Simulation summary

Formula, System, Theory, Remark, Result
Mo(C6H6)2 on C6H6/Mo(321) at a precoverage of 1.2 C6H6/nm², 1.67 nm² cell, rev-vdW-DF2, "an adsorbate's ring lies on the surface, and has nearly left its metal", "shortest molybdenum-molybdenum bond from adsorbate to surface 2.62 Å; shortest adsorbate-to-substrate C–Mo bond distance 2.18 Å; r_max(C–C), adsorbate-internal bonds 1.50 Å; d_max(Mo-C) within the adsorbate 2.67 Å"
adsorbed MoF5 on Si-terminated Mo3Si(110) carrying 17.7 pre-adsorbed Mo per nm², 1.35 nm² cell, rev-vdW-DF2, an adsorbed state may be short-lived; it may split as it lands, shortest molybdenum-molybdenum bond from adsorbate to surface 2.83 Å; shortest adsorbate-to-substrate F–Mo bond distance 1.97 Å; d_max(Mo-F) within the adsorbate 2.32 Å